Calculated properties

compound, system, theory, remark, C44 [GPa], C55 [GPa], C66 [GPa]
polar Pca2₁ phase of Hf₀.₅Zr₀.₅O₂ with 3.12 cat.% Sr and compensating vacancies on 1.56% of O sites, "ε_biax = +2%, (001) film, one Zr₁₆Hf₁₅SrO₆₃ SQS, monodomain, axes: 1 long, 3 along P (P = 0 in fluorite)", LDA, not checked against measurements, 83, 75, 105
polar Pca2₁ phase of ZrO₂ with 6.25 cat.% La and compensating vacancies on 1.56% of O sites, "ε_biax = 0%, (111) film, one Zr₃₀La₂O₆₃ SQS, monodomain, axes: 1 long, 3 along P (P = 0 in fluorite)", LDA, not checked against measurements, 81, 80, 110
polar orthorhombic (Pca21) ZrO2 with N on 3.12% of the anion sites and H on 3.12% of the anion sites, "at zero stress, Zr₃₂O₆₀N₂H₂ supercell without domain walls, tensor axes: 1 long axis, 3 along P (P = 0 in fluorite)", LDA, not checked against measurements, 81, 90, 122
orthorhombic Pca2_1 HfO₂ with Gd and Si on 12.5% and 6.25% of the cation sites and compensating V_O on 3.12% of the O sites, "cell and ions relaxed to zero stress, single Hf₂₆Gd₄Si₂O₆₂ SQS cell, single-domain state, 1 along the long axis, 3 along P measured from the fluorite phase", r²SCAN, not checked against measurements; the polar phase is strongly distorted, 58, 43, 75
orthorhombic Pca2_1 ZrO₂ with Y and Sc on 3.12% and 3.12% of the cation sites and compensating V_O on 1.56% of the O sites, "cell and ions relaxed to zero stress, single Zr₃₀YScO₆₃ SQS cell, single-domain state, 1 along the long axis, 3 along P measured from the fluorite phase", PBEsol, not checked against measurements, 76, 76, 109
"HfO₂:(Ta,N) in the polar Pca2₁ phase, 6.25% cation-site Ta and 3.12% anion-site N", "cell and ions relaxed to zero stress, single Hf₃₀Ta₂O₆₂N₂ SQS cell, single-domain state, 1 along the long axis, 3 along P measured from the fluorite phase", r²SCAN, not checked against measurements, 97, 92, 134
polar Pca2₁ phase of ZrO₂ with 12.5 cat.% Ga and compensating vacancies on 3.12% of O sites, "ε_biax = +2%, (111) film, one Zr₂₈Ga₄O₆₂ SQS, monodomain, axes: 1 long, 3 along P (P = 0 in fluorite)", r2SCAN+rVV10, not checked against measurements; the polar phase is strongly distorted, 58, 37, 54
polar orthorhombic (Pca21) Hf0.5Zr0.5O2 with Si on 3.12% of the cation sites and uncompensated vacancies on 3.12% of the O sites, "stress-free, one quasi-random Zr16Hf15SiO62 cell, single domain, axis 1 the long one and 3 along the polarization as counted from fluorite", PBEsol, not checked against measurements, 80, 85, 108